Simulation summary

Crystal, Symmetry, Case, Method, Remark, Result
MnFeGa2, Fm-3m, on the lattice of MnFeAl2, HSE, -, calculated band gap 0.00 eV
strontium copper germanide Sr₂CuGe, "Amm2, No. 38", -, GGA-PBEsol, -, phonon-limited resistivity at 300 K 46.1 μΩ cm
Hf2ZrIn3, Cmmm, -, PET-OMat-S (machine-learned potential), -, energy of formation -0.22 eV/atom
magnesium aluminum indium oxide Mg₂AlIn₃O₈, "R-3m, No. 166", -, MACE-MPA-0 (machine-learned potential), -, bulk modulus 140 GPa
intermetallic TaPt₂Cu, "I4/mmm, No. 139", -, GGA-PBEsol, -, phonon-limited resistivity at 300 K 25.3 μΩ cm
ZrTiPd₂Cu₂In₂, "P-4m2, No. 115", -, HSE, -, elastic constant C33 170.7 GPa; elastic constant C44 78.78 GPa; Poisson's ratio (Hill average) 0.347; longitudinal speed of sound in a polycrystal 4.761 km/s; transverse speed of sound in a polycrystal 2.305 km/s; elastic Debye temperature 303.1 K
intermetallic LaMg₂Ag₄, "I4/mmm, No. 139", using the SrMg₂Ag₄ cell parameters, HSE, doubtful, density of states within about 0.2 eV of the Fermi level 0.486 states/eV per atom
zirconium niobium aluminum carbide ZrNbAlC, "P-3m1, No. 164", -, MACE-MPA-0 (machine-learned potential), -, lowest optical phonon at the zone centre (negative if imaginary) 67.87 cm⁻¹